{"formula": "Ti2MoWGe4Si4", "sg": "C222", "xc": "r²SCAN", "near-Fermi-level density of states (DOS, window half-width ≈ 0.4 eV) [states/eV per atom]": 0.333, "maximum zone-centre vibrational frequency of the computational cell [cm⁻¹]": 398.1, "mixing energy relative to TiWGe2Si2 and TiMoGe2Si2 in the F222 structure [meV/atom]": -0.167}
{"formula": "Ni3Na2", "sg": "No. 12", "xc": "PBEsol", "near-Fermi-level density of states (DOS, window half-width ≈ 0.4 eV) [states/eV per atom]": 1.112, "spin polarisation near the Fermi level [%]": -43.08, "maximum zone-centre vibrational frequency of the computational cell [cm⁻¹]": 319.4, "highest spin magnetic moment among all atomic sites [μ_B]": 0.426}
{"formula": "Ta2Mg2IBr7", "sg": "No. 8", "case": "lattice fixed to that of Mg2V2IBr7", "xc": "rVV10", "near-Fermi-level density of states (DOS, window half-width ≈ 0.4 eV) [states/eV per atom]": 0.448}
{"formula": "Y2SiS", "sg": "No. 12", "xc": "WC", "near-Fermi-level density of states (DOS, window half-width ≈ 0.4 eV) [states/eV per atom]": 0.258}
{"formula": "V5ZrC6", "sg": "No. 123", "xc": "HSE12", "near-Fermi-level density of states (DOS, window half-width ≈ 0.4 eV) [states/eV per atom]": 0.380}
{"formula": "NiCo3La2", "sg": "No. 166", "xc": "WC", "near-Fermi-level density of states (DOS, window half-width ≈ 0.4 eV) [states/eV per atom]": 1.046, "spin polarisation near the Fermi level [%]": -32.02, "highest spin magnetic moment among all atomic sites [μ_B]": 0.552}
{"formula": "Au9Pt2Li", "sg": "No. 164", "xc": "r²SCAN", "near-Fermi-level density of states (DOS, window half-width ≈ 0.4 eV) [states/eV per atom]": 0.310}
{"formula": "Al7Zr4B", "sg": "No. 187", "xc": "HSE06", "near-Fermi-level density of states (DOS, window half-width ≈ 0.4 eV) [states/eV per atom]": 0.286, "maximum zone-centre vibrational frequency of the computational cell [cm⁻¹]": 486.4}
{"formula": "Al4YLi", "sg": "No. 164", "xc": "HSE12s", "near-Fermi-level density of states (DOS, window half-width ≈ 0.4 eV) [states/eV per atom]": 0.359}
{"formula": "GaInSb2P4", "sg": "No. 38", "xc": "HSE06", "near-Fermi-level density of states (DOS, window half-width ≈ 0.4 eV) [states/eV per atom]": 0.211, "maximum zone-centre vibrational frequency of the computational cell [cm⁻¹]": 297.1}
{"formula": "In2CoSr", "sg": "No. 63", "xc": "HSE06", "near-Fermi-level density of states (DOS, window half-width ≈ 0.4 eV) [states/eV per atom]": 0.546, "maximum zone-centre vibrational frequency of the computational cell [cm⁻¹]": 182.9}
{"formula": "Zn6AuPdIr4", "sg": "No. 139", "case": "+2% axial strain in the [001] direction", "xc": "HSE06", "near-Fermi-level density of states (DOS, window half-width ≈ 0.4 eV) [states/eV per atom]": 0.283, "strain energy per atom [meV/atom]": 2.539, "uniaxial stress (tension positive) [GPa]": 2.748}
{"formula": "VZrHfN3", "sg": "No. 187", "xc": "HISS", "near-Fermi-level density of states (DOS, window half-width ≈ 0.4 eV) [states/eV per atom]": 0.363}
{"formula": "Sn2InCu6Rh3", "sg": "No. 12", "xc": "HSE06", "near-Fermi-level density of states (DOS, window half-width ≈ 0.4 eV) [states/eV per atom]": 0.324}
{"formula": "Zn2Au2YCa", "sg": "No. 12", "xc": "PBEsol", "near-Fermi-level density of states (DOS, window half-width ≈ 0.4 eV) [states/eV per atom]": 0.615, "maximum zone-centre vibrational frequency of the computational cell [cm⁻¹]": 195.1}
{"formula": "ordered Mo0.75W0.25Se3", "sg": "No. 2", "xc": "LDA", "near-Fermi-level density of states (DOS, window half-width ≈ 0.4 eV) [states/eV per atom]": 0.470}